According to TPSS, ZrSiC2 [P63mc] has a calculated minimum direct band gap of 0.884 eV. At the PBEsol level, cubic CuS2 [No. 205] shows a DOS within ~0.4 eV of E_F of 0.505 states/eV per atom. According to PBE, CoSi2 [Fm-3m] (on the lattice of RuSi2) has a net magnetic moment μ of 0.0 μB per atom. At the PBEsol level, orthorhombic KLaRu2O6 [No. 44] shows a heat of formation of -1.8 eV per atom. According to PW91, cubic Li3Ge [No. 225] (same cell size and shape as In3Ge) has a Fermi velocity averaged over the Fermi surface of 5.478 10⁵ m/s. At the LDA level, rhombohedral Li2SbVO6 [No. 148] (same cell size and shape as Li2SbNbO6) shows a calculated minimum direct band gap of 1.816 eV. According to MACE-MPA-0 (machine-learned potential), orthorhombic Nb2CN [No. 47] (uniaxially strained by +0.75% along [010]) has a mean atomic volume of 11 Å³ per atom. According to PBEsol, trigonal Zn6S5Se [No. 156] ((0001) plane strained biaxially by -2%) has a mean atomic volume of 19 Å³ per atom. At the PBE level, monoclinic Li2ZrO3 (+1% equibiaxial strain in (001), other strain components zero) shows an energy relative to the unstrained structure of 1.491 meV atom⁻¹ and a direction-averaged in-plane stress σ_ip (positive for tension) of 2.341 GPa. At the PBE level, rhombohedral Cs4PbCl6 [No. 167] ((11-20) plane strained biaxially by -1.6%) shows a lattice constant a of 13.36 Å, a lattice parameter c of 16.55 Å, a theoretical density of 3.653 g/cc, an average nearest-neighbour interatomic distance of 3.143 Å, a shortest Pb–X distance (X in the first shell) of 2.914 Å and a longest Pb bond length in the first coordination shell of 2.927 Å. In experiments on unstrained Cs4PbCl6 (R-3c), a = 13.182, c = 16.641 Å. According to PBE+U, EuLaCo2Ge4 [Immm] has a net magnetic moment μ of 0.8 μB per atom. At the PBE level, hexagonal RuAl [No. 187] shows a theoretical density of 7.530 g/cc, an average nearest-neighbour interatomic distance of 2.567 Å, a lattice constant a of 2.891 Å, a lattice parameter c of 3.901 Å and a mean Ru-site bond distance (CN = 12) of 2.729 Å. Experimentally, RuAl (CsCl type (B2), Pm-3m) has a density of 7.87 g/cm³ (theoretical density). According to PBEsol, trigonal Ti2NbCP2 [No. 156] has a mean atomic volume of 14 Å³ per atom. According to r²SCAN, orthorhombic ZrVTa2Si2 [No. 38] (under an applied pressure of 6 GPa) has a lattice constant a of 4.406 Å, a b-axis length of 3.513 Å, a lattice parameter c of 12.21 Å, a theoretical density of 9.847 g/cc, an average nearest-neighbour interatomic distance of 2.563 Å and a mean V-site bond distance (CN = 12) of 2.845 Å. At the PBEsol level, trigonal GaB2N2As [No. 156] shows a mean atomic volume of 10 Å³ per atom. According to CHGNet 0.3.0+D3(BJ) (machine-learned potential), rhombohedral Ce2CdHgO6 [No. 155] ((11-20) plane strained biaxially by +2.4%) has a mean atomic volume of 16 Å³ per atom. According to PBE, monoclinic SnSiGe2 [No. 6] (+1.5% equibiaxial strain in (100), other strain components zero) has a DOS within ~0.4 eV of E_F of 0.082 states/eV per atom, an energy relative to the unstrained structure of 4.815 meV atom⁻¹ and a direction-averaged in-plane stress σ_ip (positive for tension) of 1.966 GPa. According to r2SCAN+D4, hexagonal InGaS2 [No. 187] has a conduction-band effective mass of 0.19 mₑ. According to r2SCAN+rVV10, a two-dimensional (2D) nanosheet of Hf3SnSe2S6 (ε_biax = +1.5% in plane) has an energy relative to the unstrained structure of 4.974 meV atom⁻¹ and an avg. in-plane σ_2D (tension > 0) of 1.332 N/m. At the r²SCAN level, CaCo2S4 [Fd-3m] shows a calculated electronic band gap of 1.2 eV. At the PBE level, Mg4SnGeSi2N8 [P1] (+2.25% uniaxial strain along [100], other dimensions held) shows a calculated minimum direct band gap of 2.653 eV. According to LDA, a sheet of GdYBr6 has a net magnetic moment μ of 0.9 μB per atom. According to PET-MAD-S 1.6 (machine-learned potential), ThCr2Si2-type LaCo2Si2 [No. 139] (remark: without LO-TO splitting) has a maximum zone-center phonon frequency (no LO-TO splitting) of 380 cm⁻¹. According to PBEsol, Sn4S3Se [R-3m] has a theoretical density of 5.546 g/cc, an average nearest-neighbour interatomic distance of 2.887 Å, a lattice constant a of 4.099 Å, a lattice parameter c of 40.12 Å and a mean Sn-site bond distance (CN = 6) of 2.898 Å.